First-principles data

Compound & Case & Method & Remark & Result \\
\hline
HF$_2$⁻-mediated aqueous cleavage, with NH$_4$⁺, of the Si-Si bond of SiH(OH)-Si on a cage edge, in a ten-atom silicon cluster model capped with H mimicking a (100) face & 3 further explicit waters, etchant at 1 mol/L, its parts already together, associative path & PBE0-D3(BJ)/SMD//B3LYP-D4 & this method missed its lab check & ΔG$_{RC}$ relative to isolated reactants (T = 25 °C) 14.9 kJ/mol; free energy of TS1 with respect to the isolated reactants at 25 °C (Si–F formation with 2 H transfers) 56.5 kJ/mol; Gibbs energy change from the separated reactants to the first intermediate (adduct) at 25 °C 39.3 kJ/mol; Gibbs free energy of TS2 (Si–Si bond cleavage) relative to the separated reactants at 25 °C 66.6 kJ/mol; Gibbs energy of the 2nd intermediate with respect to the infinitely separated reactants at 25 °C (bond ruptured, new group attached to the centre) 51.5 kJ/mol; Gibbs free energy of TS3 (2 H transfers) relative to the separated reactants at 25 °C 52.8 kJ/mol \\
Si-C cleavage by HF$_2$⁻(aq) in Si(OH)$_3$-CH$_2$SiH$_3$ (cluster model for SiC or SiCO) & 3 further explicit waters, etchant at 1 mol/L, associative path & DLPNO-CCSD(T)/CBS//B3LYP-D4 plus ωB97M-V/SMD solvation & this method missed its lab check & ΔG$_{RC}$ relative to isolated reactants (T = 25 °C) 13.9 kJ/mol \\
HF$_2$⁻-induced Si–N bond scission at the SiF$_2$-NH unit of the silicon nitride model ring SiF$_2$NH(SiH$_2$NH)$_3$ in water & 3 further explicit waters, etchant at 1 mol/L, associative path & ωB97M-V/SMD//B3LYP-D4 & this method missed its lab check & ΔG$_{RC}$ relative to isolated reactants (T = 25 °C) 18.9 kJ/mol; ΔG$_{TS1}$ relative to the sum of the isolated reactants (Si–F bond making, T = 25 °C) 28.4 kJ/mol; Gibbs energy change from the separated reactants to the first intermediate (adduct) at 25 °C 2.8 kJ/mol; Gibbs free energy of TS2 (2 H transfers) relative to the separated reactants at 25 °C 23.9 kJ/mol; Gibbs free energy change from the separated reactants to the second intermediate, an adduct, at 25 °C -3.2 kJ/mol; relative Gibbs energy of intermediate 3 (adduct, 25 °C, separated reactants = 0) -1.9 kJ/mol \\
the aqueous cleavage of the Si-Si bond of SiF3-SiH3 (a cluster model of silicon) by acid hydrolysis with H3O⁺ & 3 further explicit waters, etchant at 1 mol/L, associative path & ωB97M-V/SMD//B3LYP-D4 & this method missed its lab check; probably too high, as the hydronium must stay beside the bond & ΔG$_{RC}$ relative to isolated reactants (T = 25 °C) 37.9 kJ/mol; G(TS1) − G(separated reactants) for Si–O bond formation with H transfer at 25 °C 97.4 kJ/mol; Gibbs free energy of the intermediate (adduct) relative to the separated reactants at 25 °C 66.1 kJ/mol; Gibbs free energy of TS2 (Si–Si cleavage and H transfer) relative to the separated reactants at 25 °C 169.8 kJ/mol; ΔG$_{PC}$ relative to isolated reactants (T = 25 °C) -60.8 kJ/mol \\
H$_3$O⁺-assisted cleavage of the Ge–O bond by HF in water for the Ge(OGeH$_3$)$_2$(OH)-OGeH$_3$ cluster model of GeO$_2$ & 3 further explicit waters, etchant at 1 mol/L, its parts already together, associative path & PBE0-D3(BJ)/SMD//B3LYP-D4 & this method missed its lab check & ΔG$_{RC}$ relative to isolated reactants (T = 25 °C) 5.3 kJ/mol; free energy of TS1 with respect to the isolated reactants at 25 °C (Ge–F formation with 2 H transfers) 35.8 kJ/mol; Gibbs free energy of the intermediate (adduct) relative to the separated reactants at 25 °C 7.5 kJ/mol; Gibbs free energy of TS2 (Ge–O bond cleavage) relative to the separated reactants at 25 °C 24.1 kJ/mol; ΔG$_{PC}$ relative to isolated reactants (T = 25 °C) 4.4 kJ/mol \\
Si(OSiH$_3$)$_3$-H + H$_2$SO$_5$ reaction in water oxidizing the Si-H bond (cluster model of silicon's native oxide) & 3 further explicit waters, etchant at 1 mol/L, its parts already together, multistep oxidation & ωB97M-V/SMD//B3LYP-D4 & this method missed its lab check & ΔG$_{RC}$ relative to isolated reactants (T = 25 °C) 34.9 kJ/mol; Gibbs free energy of the intermediate (adduct) relative to the separated reactants at 25 °C 82.4 kJ/mol; Gibbs energy of the second transition state relative to the separated reactants, H–O forms, Si–H breaks, O–O breaks and 2 H transfers, 25 °C 126.8 kJ/mol; ΔG$_{PC}$ relative to isolated reactants (T = 25 °C) -433.9 kJ/mol \\
Si etch reaction in which OH⁻(aq) accompanied by N(CH$_3$)$_4$⁺(aq) cleaves the Si-Si bond of the model cluster SiH$_2$(OH)-SiH$_3$ & 3 further explicit waters, etchant at 1 mol/L, its parts already together, associative path & LC-ωPBE-D3(BJ)/SMD//B3LYP-D4 & this method missed its lab check & ΔG$_{RC}$ relative to isolated reactants (T = 25 °C) -20.7 kJ/mol; ΔG$_{TS1}$ relative to the sum of the isolated reactants (Si–O bond making, T = 25 °C) 35.7 kJ/mol; Gibbs energy change from the separated reactants to the first intermediate (adduct) at 25 °C 2.1 kJ/mol; Gibbs free energy of TS2 (Si–Si bond cleavage) relative to the separated reactants at 25 °C 31.2 kJ/mol; Gibbs energy of the 2nd intermediate with respect to the infinitely separated reactants at 25 °C (bond ruptured, new group attached to the centre) 0.9 kJ/mol; free energy of the H-transfer transition state TS3 relative to the isolated reactants at 25 °C -3.2 kJ/mol \\
the aqueous cleavage of the Si-F bond of Si(OH)3-F by acid hydrolysis with H3O⁺ & 4 further explicit waters, etchant at 1 mol/L, associative path & ωB97M-V/SMD//B3LYP-D4 & this method missed its lab check; probably too high, as the hydronium must stay beside the bond & ΔG$_{RC}$ relative to isolated reactants (T = 25 °C) 19.6 kJ/mol; ΔG$_{TS1}$ relative to the sum of the isolated reactants (Si–O bond making, T = 25 °C) 46.8 kJ/mol; Gibbs free energy of the intermediate (adduct) relative to the separated reactants at 25 °C 41.5 kJ/mol; G$_{rel}$ of the second TS (Si–F bond rupture with 3 H transfers, 25 °C, isolated reactants = 0) 90.1 kJ/mol; ΔG$_{PC}$ relative to isolated reactants (T = 25 °C) 52.6 kJ/mol \\
aqueous-phase scission of the Si-O linkage by F⁻ in the Si(CH$_3$)$_2$(OH)-OSi(OH)$_3$ cluster representing a low-κ organosilicate dielectric & 3 further explicit waters, etchant at 1 mol/L, associative path & PBE0-D3(BJ)/SMD//B3LYP-D4 & this method missed its lab check & ΔG$_{RC}$ relative to isolated reactants (T = 25 °C) -2.8 kJ/mol; Gibbs free energy of the intermediate (adduct) relative to the separated reactants at 25 °C 55.2 kJ/mol; Gibbs free energy of TS2 (Si–O bond cleavage) relative to the separated reactants at 25 °C 76.2 kJ/mol; ΔG$_{PC}$ relative to isolated reactants (T = 25 °C) 25.6 kJ/mol \\
breaking of the Si-O bond in a cluster model of SiO$_2$, SiF$_3$-OSiH$_3$, on reaction with HF$_2$⁻ in the aqueous phase & 6 further explicit waters, etchant at 1 mol/L, associative path & r2SCAN-D4/SMD//B3LYP-D4 & this method missed its lab check & ΔG$_{RC}$ relative to isolated reactants (T = 25 °C) 21.9 kJ/mol; G(TS1) − G(separated reactants) for Si–F bond formation with H transfer at 25 °C 31.5 kJ/mol; Gibbs energy change from the separated reactants to the first intermediate (adduct) at 25 °C -22.4 kJ/mol; Gibbs free energy ΔG at 25 °C of the second transition state, in which the Si–F bond forms and hydrogen is transferred, referenced to infinitely separated reactants -6.3 kJ/mol; Gibbs free energy change from the separated reactants to the second intermediate, an adduct, at 25 °C -37.0 kJ/mol; relative Gibbs energy of intermediate 3 (adduct, 25 °C, separated reactants = 0) -41.3 kJ/mol \\
Al-N bond-breaking step in wet etching of AlN (modeled by the Al(NH$_2$)$_2$(NH$_3$)-NHAl(NH$_2$)$_2$(NH$_3$) cluster) by liquid water & 3 further explicit waters, in pure water, hydrolysis & LC-ωPBE-D3(BJ)/SMD//B3LYP-D4 & this method missed its lab check; includes the metal's uptake of water; the metal may hold too few waters; forms with a further bridge, which can be much lower, were left out & ΔG$_{RC}$ relative to isolated reactants (T = 25 °C) -206.9 kJ/mol; ΔG(separated reactants → TS) at 25 °C for Al–N rupture -171.4 kJ/mol; ΔG$_{PC}$ relative to isolated reactants (T = 25 °C) -218.4 kJ/mol \\
aqueous oxidation of the Si-H bond of Si-H at a corner of a ten-atom cage cut from silicon and capped with H, as on a (111) face (a cluster model of silicon) by H2O2 with HF & 3 further explicit waters, etchant at 1 mol/L, its parts already together, one-step oxidation & ωB97M-V/SMD//B3LYP-D4 & this method missed its lab check & ΔG$_{RC}$ relative to isolated reactants (T = 25 °C) 25.8 kJ/mol; transition-state free energy at 25 °C referenced to infinitely separated reactants (Si–O and H–O bonds formed, Si–H and O–O bonds broken, 4 H transferred) 144.7 kJ/mol; ΔG$_{PC}$ relative to isolated reactants (T = 25 °C) -383.9 kJ/mol \\